Computed values

Sc2LuNdO6 [Ibca]
functional: a fit to the RPA's screening (on r2SCAN's bands)
range-separation parameter: 1.38 Å⁻¹

ordered Ge0.25Si0.75 [P-4m2]
functional: a fit to the RPA's screening (on r2SCAN's bands)
range-separation parameter: 1.24 Å⁻¹

Cs2GeO3 (cesium metagermanate) [C2/m]
functional: a fit to the RPA's screening (on r2SCAN's bands)
range-separation parameter: 1.30 Å⁻¹

Cs2SeO3 (cesium selenite) [P-3m1]
functional: a fit to the RPA's screening (on r2SCAN's bands)
range-separation parameter: 1.27 Å⁻¹

Be8BAsSe2S6 [P3m1]
functional: a fit to the RPA's screening (on r2SCAN's bands)
range-separation parameter: 1.31 Å⁻¹

AlN (aluminum nitride) [P3m1]
functional: a fit to the RPA's screening (on r2SCAN's bands)
range-separation parameter: 1.38 Å⁻¹

Sc2CsSbO6 [R-3]
functional: a fit to the RPA's screening (on r2SCAN's bands)
range-separation parameter: 1.29 Å⁻¹

Al2AgLiTe4 [I-4]
functional: a fit to the RPA's screening (on r2SCAN's bands)
range-separation parameter: 1.14 Å⁻¹